Computed values

crystal, symmetry, functional, ΔHf [eV/atom]
Al1 As2 B3 P2, R3m, r2SCAN, -0.14